A substitutional Pb impurity at the Ga site (next to 2 P and 2 Sb) in Ga2AlP2Sb (space group Imm2) (-2.25% (001) epitaxial strain ({001} in tetragonal indexing), dopant fraction 1/10) was studied in DFT (LDA) (remark: doubtful), where its total spin magnetic moment of the cell equals 0.387 μB and its largest atomic spin magnetic moment equals 0.066 μB.
Within DFT-r2SCAN, a substitutional Ru impurity at the Nb site in rhombohedral KNbO3 (space group R3m) (1 of 7 replaced) is found to have a total spin magnetic moment of the cell of 3.001 μB and a largest atomic spin magnetic moment of 1.879 μB.